r2SCAN+rVV10 gives a freestanding (011)-oriented Hf$_{0.5}$Zr$_{0.5}$O$_2$ thin film 8 cation layers thick, cut from the ferroelectric orthorhombic Pca2_1 phase ([001] polar axis, Hf and Zr on alternating atomic planes, coverage per 37 Å² of 1 OH⁻ (positive face) and 1 H⁺ (negative face)) (remark: not checked against measurements) an average cation Bader charge in cation layer 7 (counted from the positive polar surface) of 2.68 e and an average cation Bader charge in cation layer 8 (counted from the positive polar surface) of 2.62 e.

r2SCAN+rVV10 predicts that a freestanding (101)-oriented HfO$_2$ thin film 8 cation layers thick, cut from the ferroelectric orthorhombic Pca2_1 phase (polar axis along c, 1 HCl adsorbed on each surface per 36 Å² cell) (remark: not checked against measurements; it may have no barrier to the lower form; only metastable) has an average cation Bader charge in cation layer 7 (counted from the positive polar surface) of 2.65 e and an average cation Bader charge in cation layer 8 (counted from the positive polar surface) of 2.61 e.

r2SCAN+rVV10 predicts that a freestanding (101)-oriented ZrO$_2$ thin film 8 cation layers thick, cut from the ferroelectric orthorhombic Pca2_1 phase (polar axis along c, 3 HF adsorbed on each surface per 37 Å² cell) (remark: not checked against measurements; it may have no barrier to the lower form; only metastable) has an average cation Bader charge in cation layer 7 (counted from the positive polar surface) of 2.71 e and an average cation Bader charge in cation layer 8 (counted from the positive polar surface) of 2.73 e.

r2SCAN+rVV10 gives a free-standing (0001) film of 10 cation layers cut from wurtzite (P63mc) AlN (bare) (remark: not checked against measurements) an average cation Bader charge in cation layer 7 (counted from the positive polar surface) of 2.42 e, an average cation Bader charge in cation layer 8 (counted from the positive polar surface) of 2.42 e, an average cation Bader charge in cation layer 9 (counted from the positive polar surface) of 2.42 e and an average cation Bader charge in cation layer 10 (counted from the positive polar surface) of 2.42 e.

r2SCAN+rVV10 predicts that an unsupported MgO(210) film (NaCl structure, Fm-3m, 14 cation layers) (without adsorbed species) (remark: not checked against measurements) has an avg. cation Bader charge, cation layer no. 7 from surface, avg. of both faces of 1.67 e.

r2SCAN+rVV10 gives a free-standing (01-12) film of 7 cation layers cut from α (corundum, R-3c) Ga2O3 (indexed on a 5.0 × 5.0 × 13.4 Å cell, bare) (remark: not checked against measurements) a cation Bader charge averaged over cation layer 7 (layer 1 at the face with the higher vacuum level) of 1.92 e.

r2SCAN+rVV10 gives an unsupported ultrathin film of alpha-phase Al$_2$O$_3$ (corundum, R$\bar{3}$c) consisting of 8 cation layers parallel to (0001) (orientation given for a 4.8 × 4.8 × 13.0 Å bulk cell, 1 × 2 nitrogen atoms replacing 1 × 3 oxygen atoms per 20 Å² cell on each face) (remark: not checked against measurements; it may have no barrier to the lower form; only metastable) a cation Bader charge averaged over cation layer 7 (layer 1 at the face with the higher vacuum level) of 2.47 e and a cation Bader charge averaged over cation layer 8 (layer 1 at the face with the higher vacuum level) of 2.44 e.

r2SCAN+rVV10 gives a free-standing (110) film of 14 cation layers cut from zinc blende (F-43m) ZnO (hkl relative to a 4.5 Å × 4.5 Å × 4.5 Å cell, unpassivated) (remark: not checked against measurements) an avg. cation Bader charge, cation layer no. 7 from surface, avg. of both faces of 1.26 e.

r2SCAN+rVV10 predicts that a free-standing (110) film of 16 cation layers cut from zinc blende (F-43m) GaN (hkl relative to a 4.5 Å × 4.5 Å × 4.5 Å cell, unpassivated) (remark: not checked against measurements) has an avg. cation Bader charge, cation layer no. 7 from surface, avg. of both faces of 1.61 e and an avg. cation Bader charge, cation layer no. 8 from surface, avg. of both faces of 1.61 e.